DFT results

formula & symmetry & functional & heat of formation [eV per atom] \\
\hline
MgZn5S3Se3 & Cm & PBEsol & -0.83 \\